Formula, Symmetry, System, Method, Mean outward shift of the defect site's first shell of neighbours [Å], Largest shift of a host atom [Å]
tetragonal TiTl2FCl4, "P4/mmm, #123", "neutral F vacancy defect, 32-atom supercell", r²SCAN, -0.220, 0.220
hexagonal Zn2Cu7, "P-62m, #189", "neutral Cu vacancy defect (12-fold site), 27-atom supercell", r²SCAN, -0.035, 0.265
tetragonal BiMoTi2, "P4/mmm, #123", "neutral Ti-on-Mo antisite, 32-atom supercell", r²SCAN, 0.025, 0.040
monoclinic Cd2MgS3, "Cm, #8", "neutral S vacancy defect (site 1 of 6), 36-atom supercell", r²SCAN, -0.199, 0.848
tetragonal In2AuBaGe, "I4mm, #107", "neutral Au vacancy defect, 25-atom supercell", r²SCAN, -0.079, 0.121
tetragonal RhSbO4, "I4_1md, #109", "neutral Sb vacancy defect, 24-atom supercell", r²SCAN, 0.149, 0.251
tetragonal Co4TaYB4, "P4/mmm, #123", "neutral B vacancy defect (4-fold site), 40-atom supercell", r²SCAN, 0.014, 0.063
monoclinic Zn2Cd2Se3Te, "Pm, #6", "neutral Te-on-Cd antisite (site 3 of 4), 32-atom supercell", r²SCAN, 0.139, 0.551
KTlCl2, P4/mmm, "neutral Tl vacancy, 32-atom cell", r²SCAN, 0.080, 0.305
Y4Au3Zn, Pmm2, "neutral Zn vacancy, 32-atom cell", r²SCAN, -0.007, 0.056
tetragonal Ni2SrSi2N, "I4/mmm, #139", "neutral Si-on-Ni antisite, 30-atom supercell", r²SCAN, 0.106, 0.114
Cd7SnS2Se6, Cm, "neutral Se vacancy (site 6 of 6), 32-atom cell", r²SCAN, 0.115, 0.149